[DFT (r2SCAN)] Mn at the (10-11)[1-210] symmetric tilt grain boundary in hcp Ru, substituting on the most compressed Ru site, one solute atom per 0.66 nm² (remark: this method missed its lab check): segregation energy relative to a substitutional site in bulk Ru (negative = favorable segregation) = -0.24 eV